Task: estimate the r²SCAN molecular dynamics result for a knocked-on silicon atom in cubic elemental silicon (Si) in Fd$\bar{3}$m (PKA coordinated by 4 Si, 144-atom supercell, 0 K, recoil direction [0.78 0.26 1], 25° from the direction to a bonded neighbor, impact parameter 0.9 Å with the Si atom 3.7 Å ahead).
Answer: greatest distance of the primary recoil atom from its original site for an initial kinetic energy of 6.91 eV 1.09 Å, greatest distance of the primary recoil atom from its original site for an initial kinetic energy of 8.29 eV 1.36 Å, greatest distance of the primary recoil atom from its original site for an initial kinetic energy of 9.95 eV 1.83 Å, greatest distance of the primary recoil atom from its original site for an initial kinetic energy of 11.9 eV 2.26 Å, greatest distance of the primary recoil atom from its original site for an initial kinetic energy of 14.3 eV 2.59 Å and greatest distance of the primary recoil atom from its original site for an initial kinetic energy of 17.2 eV 2.84 Å

Task: estimate the r²SCAN molecular dynamics result for a knocked-on aluminum atom in hexagonal aluminium nitride (AlN) in P6$_3$mc (wurtzite, PKA bonded to 4 N, 192-atom supercell at 0 K, launched toward a bonded neighbor about 3° off that bond axis, 3° from the direction to a bonded neighbor, 108° from the c axis, impact parameter 0.1 Å with the N atom 1.9 Å ahead).
Answer: greatest distance of the primary recoil atom from its original site for an initial kinetic energy of 11.9 eV 0.77 Å, greatest distance of the primary recoil atom from its original site for an initial kinetic energy of 14.3 eV 0.83 Å, greatest distance of the primary recoil atom from its original site for an initial kinetic energy of 17.2 eV 0.89 Å, greatest distance of the primary recoil atom from its original site for an initial kinetic energy of 18.8 eV 0.92 Å and greatest distance of the primary recoil atom from its original site for an initial kinetic energy of 20.6 eV 0.96 Å